According to ωB97X-D3(BJ), the gas-phase abstraction reaction between Cu(acac)2 and chlorine atoms producing Cu(CH3C(O)CHC(CH2)O)(acac) plus HCl (acac: acetylacetonate) has a reaction entropy at 298 K and 1 bar of 27.5 J/(mol K) and a zero-point contribution to the reaction enthalpy of -16.9 kJ/mol.